r²SCAN+rVV10 with HSE06 band edges predicts that a rock-salt LiF(100)/rhombohedral NaScO2(10-14) junction has a VBO (LiF relative to NaScO2) of -3.54 eV and a CBO (LiF relative to NaScO2) of 2.52 eV.